Simulation summary

The Ga_{As} defect in cubic GaAs (net magnetization 0 μB (q = 0), 1 μB (q = -1)) was studied in DD-r2SCAN (remark: the spin is unsure; such values missed their lab check), where its emission width at 0 K (electron capture at charge 0) equals 0.21 eV and its emission width at 0 K (hole capture at charge -1) equals 0.09 eV.
Within r2SCAN+rVV10, the band of the Al-N stretch of NH2 bonded to Al (the higher in wavenumber of 2 such; one mode per cell) at the reacting site before the step N-H* + HfCl4 → N-HfCl3* + HCl on AlN(10-10) with 1 ML NH2 atop surface Al and 1 ML H atop surface N (one per site) (0.9 nm² supercell) (remark: less sure, as it couples to atoms that were held) is found to have a harmonic wavenumber of 764 cm-1 and a harmonic wavenumber with D in place of H of 720 cm-1.